First-principles data

Calculations on tetragonal Sr3Ca4Zn (110) (P4/mmm) (5.5 Å slab) with r²SCAN yield a WF of 2.62 eV.
Calculations on hexagonal Cd3SSeTe (P63mc) with B3PW91 yield a computed widest gap in the density of states around EF of 1.262 eV and a computed E_gap (HOMO-LUMO) of 1.262 eV.
Calculations on a neutral O interstitial defect in tetragonal SrInBi2 (P4/mmm) (supercell size: 32 atoms, reference: pure elements) with PBEsol yield a defect formation energy of -2.00 eV.
With HSE06, we obtain for substitutional Ag on the Mg site in cubic Mg4As3 (I-43d) (1 in every 16 substituted) a DOS near EF (about ±0.4 eV) of 0.084 states/eV per atom.